Computed values

r2SCAN meta-GGA predicts that NaAlS2 (I-42d, no. 122) has a volume per atom of 22 Å3/atom. an optimally tuned hybrid (PBE-based) predicts that Rb3CuO2 (P4_2/mnm, no. 136) has a tuned percentage of short-range HF exchange of 23.1 % and a spread of the Wannier function used for tuning of 2.91 Å². PBEsol+U+V (U and V by linear response) gives CrVO4 (I4_1md, no. 109) (element: Cr) a largest magnetic moment on any atom calculated with PBEsol+U+V of 2.43 μB. r²SCAN+U gives MgMnAl2O6 (R3, no. 146) a formation energy of -2.9 eV atom⁻¹. r2SCAN meta-GGA predicts that LaPtZn (Pnma, no. 62) has a volume per atom of 21 Å3/atom. r²SCAN+D4 predicts that S2O3F2 (P1, no. 1) has a volumetric mass density of 2.37 g/cc and an E_hull (compound itself excluded from the hull) of 204 meV per atom. DFT (PBE) gives Gd3MnI3 (P2_1/m, no. 11) a total magnetic moment per atom of 0.0 μB/atom. PBEsol+DMFT at 600 K with a fixed double counting, paramagnetic gives Ba2FeSnO6 (P4/mmm, no. 123) (double counting: fixed, kelvin: 600) an E_g (DMFT, paramagnetic) of 0.0 eV, a largest screened local moment along one axis from paramagnetic DMFT of 3.4 μB and a maximum instantaneous local moment along a single axis (DMFT) of 3.54 μB.